At the HSE06+D3(BJ) level, HfMoS3Te in P3m1 (at 2 GPa) shows a V/N of 19 A^3/atom.